the reactant complex of the gas-phase protolysis Ta(NH2)I4 + NH3 → Ta(NH2)2I3 + HI, singlet; ωB97X-D3(BJ); r(H–I) for the bond made in the reaction: 2.96 angstrom; Mayer bond order for the hydrogen–iodine bond established in the course of the reaction: 0.00